DFT results

We ran scalar-relativistic r2SCAN on an isolated pair of neutral Zn and Pt atoms (lowest electronic state found, positive if the Pt end is positive) and found that its μ at 0.35 Å separation is -3.85 D, its μ at 0.4 Å separation is -3.84 D, its μ at 0.45 Å separation is -1.91 D, its μ at 0.5 Å separation is -0.22 D, its μ at 0.6 Å separation is 0.70 D and its μ at 0.7 Å separation is 1.03 D.